| Compound | Space group | Functional | Result |
|---|---|---|---|
| Rb3Mg2I2Br5 | I4/mmm | r2SCAN+rVV10 | nearest-neighbour Mg–Br distance 2.66 angstrom; nearest-neighbour Mg–I distance 2.89 angstrom; nearest-neighbour Rb–Br distance 3.59 angstrom |
| SrMoO$_{3}$(HAsO$_{4}$)·H$_{2}$O | C2/c | r²SCAN | nearest-neighbour H–O distance 0.97 angstrom; nearest-neighbour As–O distance 1.67 angstrom; nearest-neighbour Mo–O distance 1.73 angstrom; nearest-neighbour Sr–O distance 2.46 angstrom |